Calculated properties

The (001) surface of C54 TiSi2 (space group Fddd) (6.4 Å film) was studied in GGA-PBEsol, where its electron work function equals 3.83 eV. As measured, TiSi2 (Fddd) has a work function of 3.95 eV.